| compound | case | theory | remark | result |
|---|---|---|---|---|
| reaction SiH3CH3* → SiH2CH3* + H* on Si-terminated IrSi(011) (axes b < a < c) precovered with 8.9 CH3 per nm² | in-plane cell area 1.57 nm² | rev-vdW-DF2 | the layer has a lower arrangement that the search missed; counts from the reactant's rearranged layer; the top may be too high, as its layer is in a higher form than the reactant's | length of the breaking Si-H bond in the transition state 1.85 Å; imaginary frequency of the transition state (magnitude, rigid slab) 911 cm-1; Bader charge on the adsorbate in the transition state (net) -0.20 e; zero-point energy correction to the forward activation energy -0.05 eV |
| elementary reaction SiH₃CH₃* → SiH₂CH₃* + H* on the Si-terminated (111) surface of C54-phase TiSi₂ at a preadsorbed Ti coverage of 17.6 nm⁻² | in-plane cell area 1.36 nm² | rev-vdW-DF2 | the program warned about an electronic state | length of the breaking Si-H bond in the transition state 2.35 Å; imaginary frequency of the transition state (magnitude, rigid slab) 73 cm-1; Bader charge on the adsorbate in the transition state (net) -1.50 e; zero-point energy correction to the forward activation energy -0.04 eV |
| SiH₃Cl* → SiH₂Cl* + H* on Ni/Si-terminated NiSi(111) with 1.9 Me-amd per nm² | 1.54 nm² cell, Me-amd: N,N'-dimethylacetamidinate | rev-vdW-DF2 | the layer rearranges into a higher form than its reference, and a lower one may exist; the search may have missed a lower arrangement of the layer; the barrier may be too low, as DFT didn't follow the whole path; getting through the layer probably has a higher barrier | length of the breaking Si-H bond in the transition state 2.12 Å; imaginary frequency of the transition state (magnitude, rigid slab) 291 cm-1; Bader charge on the adsorbate in the transition state (net) -0.32 e; zero-point energy correction to the forward activation energy -0.07 eV |
| loss of one H atom from adsorbed Si₃H₈ to the Si/Ti-terminated Ti₅Si₃(0001) surface, leaving SiH₃SiHSiH₃* and H* | - | rev-vdW-DF2 | the program warned about an electronic state; it probably has a faster way to split | length of the breaking Si-H bond in the transition state 2.44 Å; imaginary frequency of the transition state (magnitude, rigid slab) 362 cm-1; Bader charge on the adsorbate in the transition state (net) -1.04 e; zero-point energy correction to the forward activation energy -0.06 eV |
| SiH₂Cl₂* → SiHCl₂* + H* step on Si-terminated TaSi₂(101̄2) at a N(CH₃)₂ precoverage of 3.9 nm⁻² | in-plane cell area 1.53 nm² | rev-vdW-DF2 | the layer rearranges into a higher form than its reference, and a lower one may exist; getting through the layer probably has a higher barrier | length of the breaking Si-H bond in the transition state 2.01 Å; imaginary frequency of the transition state (magnitude, rigid slab) 149 cm-1; Bader charge on the adsorbate in the transition state (net) -0.91 e; zero-point energy correction to the forward activation energy -0.09 eV |
| SiH₃CH₃* → SiH₂CH₃* + H* step on Si-terminated CoSi₂(111) at a CO precoverage of 3.6 nm⁻² | in-plane cell area 1.12 nm² | rev-vdW-DF2 | - | length of the breaking Si-H bond in the transition state 1.75 Å; imaginary frequency of the transition state (magnitude, rigid slab) 580 cm-1; Bader charge on the adsorbate in the transition state (net) -0.16 e; zero-point energy correction to the forward activation energy -0.07 eV |
| Si₂H₆* + I* -> SiH₃SiH₂* + HI* on Mo/Si-terminated tetragonal MoSi₂ (110) | - | rev-vdW-DF2 | - | length of the breaking Si-H bond in the transition state 2.34 Å; H···I distance in the TS geometry (bond making) 1.70 Å; imaginary frequency of the transition state (magnitude, rigid slab) 194 cm-1; Bader charge on the adsorbate in the transition state (net) -0.48 e; zero-point energy correction to the forward activation energy -0.10 eV |